Simulation summary

| compound | symmetry | theory | result |
|---|---|---|---|
| Sn3Sb | P4/mmm | r2SCAN+rVV10 | mean atoms-in-molecules (AIM) charge on Sn 0.12 e; mean atoms-in-molecules (AIM) charge on Sb -0.35 e |
| eta6-Cu5Sn4 | C2, monoclinic | r²SCAN | mean atoms-in-molecules (AIM) charge on Cu -0.18 e; mean atoms-in-molecules (AIM) charge on Sn 0.23 e |
| Sr3Pt3In | C2/m, monoclinic | r²SCAN | mean atoms-in-molecules (AIM) charge on Sr 1.35 e; mean atoms-in-molecules (AIM) charge on Pt -1.47 e; mean atoms-in-molecules (AIM) charge on In 0.34 e |
| Li2RaGeS4 | I-42m | r²SCAN | mean atoms-in-molecules (AIM) charge on Li 0.90 e; mean atoms-in-molecules (AIM) charge on Ra 1.54 e; mean atoms-in-molecules (AIM) charge on Ge 1.46 e; mean atoms-in-molecules (AIM) charge on S -1.20 e |
| CsCmO3 | Pm-3m, cubic | r²SCAN | mean atoms-in-molecules (AIM) charge on Cs 0.83 e; Bader partial charge averaged over Cm sites 2.35 e; mean atoms-in-molecules (AIM) charge on O -1.06 e |
| Bi2PdO4 | I4cm, tetragonal | r²SCAN | mean atoms-in-molecules (AIM) charge on Bi 1.78 e; mean atoms-in-molecules (AIM) charge on Pd 0.92 e; mean atoms-in-molecules (AIM) charge on O -1.12 e |
| CaSbAs | Cmcm, orthorhombic | r2SCAN+rVV10 | mean atoms-in-molecules (AIM) charge on Ca 1.41 e; mean atoms-in-molecules (AIM) charge on Sb -0.54 e; mean atoms-in-molecules (AIM) charge on As -0.87 e |
| Li2Cr5(PO4)4 | P-1, triclinic | r2SCAN+U | mean atoms-in-molecules (AIM) charge on Li 0.91 e; mean atoms-in-molecules (AIM) charge on Cr 1.53 e; mean atoms-in-molecules (AIM) charge on P 3.88 e; mean atoms-in-molecules (AIM) charge on O -1.56 e |